Calculated properties

Crystal & Space group & System & Functional & Remark & Surface energy [J/m2] \\
\hline
InGa₃P₃As & R3m & (112̄0) surface plane, 7.9 Å slab & r2SCAN+D4 & - & 0.80 \\
TcP₃ & Pnma & (010) surface plane, 7.7 Å slab & vdW-DF3-opt1 & doubtful: it includes the strain energy of another functional's geometry & 1.77 \\
YNiP₂ & I4̄m2 & (100) surface plane, 5.7 Å slab & r2SCAN+rVV10 & - & 1.91 \\
PdFeTe₂ & P3̄m1 & (101̄0) surface plane, 10.3 Å slab & r2SCAN & - & 0.44 \\
BaCaNi₄Ge₂ & P6̄m2 & (112̄0) surface plane, 4.1 Å slab & PBEsol & - & 1.23 \\
Ag₂H₂F₅ & Immm & (100) surface plane, 7.1 Å slab & PET-OMAD-S (machine-learned potential) & - & 0.34 \\
Nb₃IrPt₂ & P4/mmm & (101) surface plane, 8.2 Å slab & BLYP & doubtful: it includes the strain energy of another functional's geometry & 1.98 \\
orthorhombic YNiO₃ perovskite & - & (001) surface plane, 5.1 Å slab & r2SCAN & - & 1.43 \\